First-principles data

- cubic cadmium selenide (CdSe) (F-43m), tensile axis ∥ [110], all other σ<sub>ij</sub> = 0: r²SCAN true stress σ at a tensile strain of 15% 4.74 GPa, true stress σ at a tensile strain of 17.5% 5.04 GPa, true stress σ at a tensile strain of 20% 5.09 GPa, true stress σ at a tensile strain of 22.5% 4.96 GPa